Computed values

r2SCAN+rVV10 gives Li2ZrCl6 (R-3) a net spin moment of 0.00 Bohr magnetons per atom.
r²SCAN predicts that Cd₂N₃Ti₄ (P-3m1) has a bulk modulus B of 154 GPa.